DFT results

According to rev-vdW-DF2, the reaction H2* → 2 H* on Co/Si-terminated CoSi(100) precovered with 13.7 Si per nm² (simulation cell of 1.17 nm² in the surface plane) (remark: this method missed its lab check on clean surfaces' barriers; it binds differently on the clean surface) has a TS energy shift, covered minus clean surface, gas-referenced of 0.79 eV. According to r²SCAN+rVV10//rev-vdW-DF2, H loss from adsorbed Si<sub>2</sub>H<sub>6</sub> to give SiH<sub>3</sub>SiH<sub>2</sub>* and H* on the Ni/Si termination of NiSi(111) after preadsorption of 8.6 CO/nm² (simulation cell of 1.16 nm² in the surface plane) (remark: the same calculation in rev-vdW-DF2 missed its lab check on clean surfaces' barriers; the surface itself rearranges; the layer rearranges into a higher form than its reference, and a lower one may exist; it binds differently on the clean surface; the clean surface's value is doubtful) has a TS energy shift, covered minus clean surface, gas-referenced of 1.60 eV. According to optB88-vdW//rev-vdW-DF2, the reaction Ni(CH2CHCH2)(Cp)* → Ni(Cp)* + CH2CHCH2* on Ni-terminated δ-Ni2Si(100) (axes b < a < c) precovered with 5.7 CH3 per nm² (simulation cell of 1.05 nm² in the surface plane) (remark: the same calculation in rev-vdW-DF2 missed its lab check on clean surfaces' barriers; the layer rearranges into a higher form than its reference, and a lower one may exist; it binds differently on the clean surface; the clean surface's value is doubtful) has a TS energy shift, covered minus clean surface, gas-referenced of 3.28 eV. According to r²SCAN+rVV10//rev-vdW-DF2, the surface step MoCl<sub>5</sub>* + Si* → MoCl<sub>4</sub>* + SiCl* on the Si-terminated Mo<sub>3</sub>Si(110) surface carrying 8.9 preadsorbed Si per nm² (simulation cell of 1.35 nm² in the surface plane) (remark: the same calculation in rev-vdW-DF2 missed its lab check on clean surfaces' barriers) has a TS energy shift, covered minus clean surface, gas-referenced of 1.18 eV. According to RPBE//rev-vdW-DF2, the reaction N2H4* + Cl* → NH2NH* + HCl* on Mo(321) precovered with 7.2 Cl per nm² (1.11 nm² cell) (remark: the barrier may be too high, as the path starts above the reactants' lowest state; it binds differently on the clean surface; the clean surface's value is doubtful) has a TS energy shift, covered minus clean surface, gas-referenced of 1.19 eV. According to r²SCAN+rVV10//rev-vdW-DF2, the reaction IrF6* → IrF5* + F* on Ir(211) precovered with 7.3 O per nm² (1.09 nm² cell) (remark: the same calculation in rev-vdW-DF2 missed its lab check on clean surfaces' barriers; the layer rearranges into a higher form than its reference, and a lower one may exist; it binds differently on the clean surface) has a TS energy shift, covered minus clean surface, gas-referenced of 2.14 eV. At the RPBE//rev-vdW-DF2 level, (CH<sub>3</sub>)<sub>3</sub>CNH<sub>2</sub>* → CH<sub>3</sub>C(CH<sub>2</sub>)(CH<sub>3</sub>)NH<sub>2</sub>* + H* on ethylbenzene-precovered Ru(0001) (1.3 molecules/nm²) (1.59 nm² cell, PhEt: ethylbenzene) (remark: the clean surface's cell may differ in width) shows a TS energy shift, covered minus clean surface, gas-referenced of 0.56 eV. According to RPBE//rev-vdW-DF2, the reaction AlCl3* → AlCl2* + Cl* on Al/Ir-terminated IrAl(110) precovered with 2.9 PF3 per nm² (1.02 nm² cell) (remark: the clean surface's value is doubtful) has a TS energy shift, covered minus clean surface, gas-referenced of 0.49 eV.